DFT results

| compound | symmetry | system | functional | remark | result |
|---|---|---|---|---|---|
| (001)-oriented monoclinic FeKSe2 surface | C2/c | t_film = 7.8 Å | PBE | not the ground state | vacuum work function 4.50 eV |
| hexagonal PbTaS2 | P63/mmc | Ta_Pb^{0}, 32-atom cell, chemical potentials of the pure elements | PBE | doubtful: it includes the strain energy of another functional's geometry | defect formation energy 2.47 eV |